First-principles data

With GGA-PBE, we obtain for CaCd2As2 (P-3m1) (remark: doubtful: the gap is so narrow that the bands may be inverted) a hole mass (harmonic mean over directions) of 0.055 m_e. Calculations on CsLi3S2 (P-3m1) (-1% biaxial strain in the (0001) plane) with r2SCAN+SOC yield a hole mass (harmonic mean over directions) of 2.616 m_e. With SCAN, we obtain for Li2RhAlO4 (P-3m1) (remark: doubtful) a hole mass (harmonic mean over directions) of 7.855 m_e. Calculations on InGaAlP3 (Imm2) (+3% biaxial strain in the (001) plane) with r²SCAN yield a hole mass (harmonic mean over directions) of 0.294 m_e. With GGA-PBE, we obtain for ordered MgSn0.5Si0.5O3 (R3) (remark: doubtful) a hole mass (harmonic mean over directions) of 2.125 m_e. Calculations on Cs2Sn2Cl3Br3 (P-4m2) with PBEsol+D3 yield a hole mass (harmonic mean over directions) of 0.039 m_e. Calculations on cubic perovskite strontium tin oxide (at 16 GPa) with GGA-PBEsol (remark: doubtful) yield a hole mass (harmonic mean over directions) of 0.928 m_e. With vdW-DF-cx, we obtain for Ag3SCl (R3) (remark: doubtful) a hole mass (harmonic mean over directions) of 2.229 m_e. With GGA-PBEsol, we obtain for Th2CeO6 (Immm) (-1.6% uniaxial strain along [001]) (remark: doubtful) a hole mass (harmonic mean over directions) of 1.205 m_e. Calculations on Al3AsP2 (P3m1) with GGA-PBEsol yield a hole mass (harmonic mean over directions) of 0.310 m_e, a shear modulus (Hill average) of 43.64 GPa, a Young's modulus (Hill average) of 111.1 GPa, an elastic constant C11 of 148.7 GPa and an elastic constant C12 of 52.98 GPa. With GGA-PBEsol, we obtain for a 2D slab of Sn3S4Se2 (+1.5% uniaxial strain in its plane, at right angles to a shortest lattice vector, other dimensions held) a hole mass (harmonic mean over directions) of 0.392 m_e, an energy relative to the unstrained cell of 1.676 meV/atom and a uniaxial stress, positive in tension of 1.026 N/m. Calculations on ScGa2AlN4 (P-42m) with SCAN yield a hole mass (harmonic mean over directions) of 1.579 m_e. Calculations on BaLaAlO4 (I4mm) with r²SCAN (remark: doubtful) yield a hole mass (harmonic mean over directions) of 1.274 m_e. Calculations on Cu2HgSiS4 (I-4) with GGA-PBE yield a hole mass (harmonic mean over directions) of 0.334 m_e. With GGA-PBEsol, we obtain for cubic Ba2BiTaO6 (Fm-3m) (+1% uniaxial strain along [111]) (remark: doubtful) a hole mass (harmonic mean over directions) of 0.356 m_e. With LDA, we obtain for BiTeF (P63mc) a hole mass (harmonic mean over directions) of 0.438 m_e. Calculations on calcium difluoride (CaF2) (Fm-3m) (+2.25% shear strain between [001] and [110]) with r²SCAN (remark: doubtful) yield a hole mass (harmonic mean over directions) of 1.986 m_e. Calculations on GeSi5C6 (Cm) (on the lattice of PbSi5C6) with GFN1-xTB (tight binding) yield a hole mass (harmonic mean over directions) of 0.692 m_e. With r²SCAN, we obtain for MoCrO6 (Amm2) a hole mass (harmonic mean over directions) of 1.528 m_e. Calculations on Cu2GaBS4 (I-4) with revPBE+D3(BJ) yield a hole mass (harmonic mean over directions) of 0.872 m_e. With PBE+D3(BJ), we obtain for KF (Fm-3m) (-1% uniaxial strain along [001]) (remark: doubtful) a hole mass (harmonic mean over directions) of 2.787 m_e. With GGA-PBEsol, we obtain for NaLi2F3 (P2_1/m) (remark: doubtful) a hole mass (harmonic mean over directions) of 3.191 m_e. Calculations on As5P3O12 (P1) with r2SCAN+D3(BJ) (remark: doubtful) yield a hole mass (harmonic mean over directions) of 4.088 m_e. With GGA-PBE, we obtain for ordered In0.25Sc0.5Ga0.25N (I-4m2) (+3% shear strain between [100] and [001]) (remark: doubtful) a hole mass (harmonic mean over directions) of 0.766 m_e.